{"compound": "Cd9Al2Zn13O24", "space_group": "Cm", "system": "close pair", "method": "r²SCAN", "shortest distance between the two Al atoms [Å]": 3.109}